1. amorphous Ga-Zn oxide (Ga:Zn = 1:2), O atom (bonded to 3 Zn; 2.52 Å from the defect) at interstitial H (charge -1; as H on metal; nearest metals Ga at 1.6 Å, Zn at 1.7 Å, Zn at 2.8 Å, Ga at 3.1 Å and Zn at 3.4 Å): r²SCAN (remark: such values missed their lab check; a learned potential made the glass; usually not the lowest form at this charge; includes a lasting rearrangement of the glass) ¹⁷O quadrupole coupling constant (C_Q) 5.32 MHz, EFG asymmetry parameter η 0.81